| Crystal | Symmetry | System | Functional | Result |
|---|---|---|---|---|
| RbAuO₃ | Pm-3m, no. 221 | no spin | r2SCAN | shear modulus 63 GPa; Young's modulus 160 GPa |
| RhZn2 | Cmcm | - | PBE | calculated band gap 0.00 eV |
| Ba₂ZnP₂ | Ibam, no. 72 | - | LAK | magnetic moment 0.00 μB per atom |
| LiTlBe2S4 | I-4 | - | HSE06 | calculated band gap 2.47 eV |
| Ba₂PdO₂Cl₂ | I4/mmm, no. 139 | - | HSEsol | volume 19.8 Å³ per atom |
| lutetium oxide iodide | Pnma, no. 62 | - | r²SCAN+rVV10 | magnetic moment 0.00 μB per atom |
| TiNiGa | P6₃/mmc, no. 194 | - | r2SCAN | magnetic moment 0.00 μB per atom |
| YRh2B2 | Fddd | - | r2SCAN | volume 14.2 Å³ per atom |
| anti-Ruddlesden-Popper Ca₄Sb₂O | - | - | r2SCAN | density 3.90 g/cm³; energy above competing phases -86 meV/atom; cohesive energy 4.18 eV/atom |
| half-Heusler LuPdSb | - | - | r2SCAN | density 9.83 g/cm³; energy above competing phases -168 meV/atom; cohesive energy 4.83 eV/atom |
| Rb₂NaLiTe₂ | P-4m2, no. 115 | - | r²SCAN+rVV10 | magnetic moment 0.00 μB per atom |
| TiV2Si4Sb2 | Cmcm | - | PBE | shear modulus 104 GPa; Young's modulus 247 GPa |
| NaLa(CO3)2 | Pmc21 | - | PBE | formation energy -2.12 eV per atom |
| GaAlPoTe₄ | I-4, no. 82 | - | r2SCAN | electronic permittivity by r2SCAN 11.24 |
| Ni₂Be₅ | P6/mmm, no. 191 | - | r2SCAN | magnetic moment 0.00 μB per atom |
| niobium(III) iodide | Cc, no. 9 | - | r²SCAN+rVV10 | density 5.69 g/cm³; energy above competing phases 53 meV/atom; cohesive energy 3.36 eV/atom; states at Fermi level 0.13 per eV per atom |
| CsKAu₂ | Fm-3m, no. 225 | - | r2SCAN | density 6.68 g/cm³; energy above competing phases 51 meV/atom; cohesive energy 2.40 eV/atom |
| CeAu₂Sn | Fm-3m, no. 225 | - | r2SCAN | bulk modulus 84 GPa |
| Sc₂Mn₃Rh | P6₃/mmc, no. 194 | - | r2SCAN | magnetic moment 0.41 μB per atom |
| NaCo₂InSe₄ | P-3m1, no. 164 | - | r²SCAN+rVV10 | magnetic moment 0.00 μB per atom |
| CuZnFe₄O₈ | R3m, no. 160 | - | r2SCAN | volume 10.5 Å³ per atom |
| LiCd₂InSe₄ | Pc, no. 7 | - | r²SCAN+rVV10 | calculated least direct gap 1.62 eV |
| zinc telluride | P-43m, no. 215 | - | PBE | magnetic moment 0.00 μB per atom |
| MoReB | Fmmm, no. 69 | (311) surface | r2SCAN | work function 4.88 eV |
| Ba₂Cr₃NiAs₄ | P-1, no. 2 | - | r2SCAN | magnetic moment 1.00 μB per atom |
| Nb₂V₃MoFe₃ | Imma, no. 74 | - | r2SCAN | formation energy -0.02 eV per atom |
| Zr₅IrSb₃ | P6₃/mcm, no. 193 | - | r2SCAN | magnetic moment 0.00 μB per atom |
| Ba₃Fe₈Ge₂As₆ | Amm2, no. 38 | - | PBE | formation energy -0.38 eV per atom |
| Co2Ir7Al10 | R-3m | - | r2SCAN | calculated band gap 0.00 eV |
| iron monouranate | I4₁/amd, no. 141 | - | r²SCAN+U | largest atomic moment 3.72 μB; magnetisation 0.00 T; lead of parallel spins over the best other order -22 meV per magnetic atom |
| Na2CuMnCl6 | P21/c | - | r²SCAN+rVV10 | formation energy -1.59 eV per atom |
| Gd₃NCl₆ | P-1, no. 2 | - | r²SCAN+rVV10 | calculated least direct gap 3.37 eV |